{"compound": "amorphous HfO2 with 6.7 × 10¹⁴ F atoms/cm²", "system": "reaction F* + HfCl4 → Cl* + HfFCl3, 1.19 nm² supercell, gas pressure 10 Pa", "method": "transition-state theory on HSE06-D3(BJ)//r2SCAN+rVV10", "remark": "r2SCAN+rVV10 missed its lab check on sticking probabilities; includes a rearrangement of the surface; one patch of a glass that a learned potential made; the saddle may be that of another motion; the slab has a lower form", "Arrhenius activation energy for reaction from the adsorbed state (250 °C) [eV]": 0.76, "lg(k/s⁻¹) for the reaction starting from the adsorbed state, 250 °C": 5.5, "log10 of the forward turnover frequency in s⁻¹ at 250 °C, neglecting the reverse reaction": 4.1}